r²SCAN+U gives BaCu₃Ti₄O₁₂ (Im-3, No. 204) a V/N of 10.5 Å^3/atom.